Computed values

At the DFT-r2SCAN level, phosphorus on the sulfur site in a sheet of Nb2CS2 (12.5% P-doped) shows a distance between the outermost atomic planes of 5.703 angstrom, an average bond length at the dopant site (3 nearest neighbors) of 2.531 angstrom and a ΔA_atom/A_atom of -0.430 %.